Simulation summary

Task: estimate the PBEsol on HSE06 geometries result for a Rh interstitial in 4H-SiC (4H polytype, charge +2, spin 1/2, about Cs symmetry, nucleus: C with 4 Si at 1.91 to 2.01 Å and 1 Rh at 2.20 Å, 2.2 Å from the atom with the most spin, mean of 2 alike).
Answer: carbon-13 contact hyperfine coupling 6.88 MHz, dipolar part of the ¹³C hyperfine interaction, (A∥ − A_iso)/2 2.09 MHz and Voronoi spin population of the atom 0.016 electrons

Q: What does HSE06 give for a pair made of a F-on-O substitution and an In-on-Hf substitution in monoclinic HfO2 (P21/c, No. 14) (charge -1, spin 1/2, on the O site with 3 Hf at a mean 2.08 Å, about C1 symmetry, nucleus: In with 6 O at 2.16 to 2.41 Å and 1 F at 2.28 Å, part of the defect and with the most spin) (remark: this charge is never the stable one; the isotropic part lacks core polarization)?
A: The A(¹¹⁵In) principal value (smallest in magnitude) is 12950 MHz, the intermediate-magnitude principal value of the ¹¹⁵In hyperfine tensor is 12951 MHz and the ¹¹⁵In HFC tensor principal value of greatest magnitude is 12988 MHz.